Calculations on PbCd2MgSSe3 in No. 6 with r2SCAN yield a V/N of 28.6 Å³/atom.
With r2SCAN+SOC, we obtain for Zn2SnCdTe4 in No. 12 (remark: doubtful: it includes the strain energy of another functional's geometry) a formation energy per atom of -0.28 eV per atom.